{"compound": "hydroxylated α-Al2O3(1-102) surface with 4.1 terminal and 4.1 bridging OH groups per nm²", "system": "surface Al atom (bonded to 4 O, and to O of the adsorbate; 0.7 Å below the adsorbate-free surface's top heavy atom) beside intact adsorbed acetic acid, adsorbed at a surface density of 0.82 × 10¹⁴ per cm²", "method": "r2SCAN+rVV10", "remark": "a bond of the surface opens", "minimum bond distance r_min(Al–O) [Å]": 1.82, "maximum Al–O bond length [Å]": 2.10, "Al–O bond length to the adsorbate [Å]": 1.78}